crystal	symmetry	theory	remark	enthalpy of formation [eV per atom]
copper scandium sulfide Cu3ScS4	Cmmm, no. 65	DFT (PBEsol)	-	-0.66
palladium tin germanide Pd8SnGe	C2/m, no. 12	SCAN+rVV10	-	-0.30
As2BiLa3	P-3m1, no. 164	SCAN	-	-1.59
Mg4OSb2	I4/mmm, no. 139	DFT (PBEsol)	-	-1.02
lanthanum palladium arsenide LaPdAs	I41md, no. 109	DFT (PBEsol)	-	-1.22
C5Si3Ti2	R3m, no. 160	DFT (PBEsol)	-	-0.17
magnesium cadmium vanadium oxide MgCdV2O7	C2, no. 5	DFT (r2SCAN)	-	-2.50
SrAg2Te2	I4/mmm	DFT (PBEsol)	-	-0.66
potassium tin hydride KSnH	Ama2, no. 40	DFT-LDA	-	-0.27
AgLaSn	I4/mmm	SCAN	doubtful: it includes the strain energy of another functional's geometry	-0.57
SSb2Sc3	P-3m1, no. 164	DFT-LDA	-	-1.37
lanthanum indium copper oxide La3InCu4O8	R-3m, no. 166	DFT (r2SCAN)	-	-2.20